Crystal & System & Theory & Nearest-neighbor Sn–S distance [angstrom] \\
\hline
single Sn atom on suspended 1H-MoS₂ monolayer with a 21.8° 5-7 tilt grain boundary having Mo-Mo bonds & adatom at its binding site & r²SCAN+rVV10 & 2.80 \\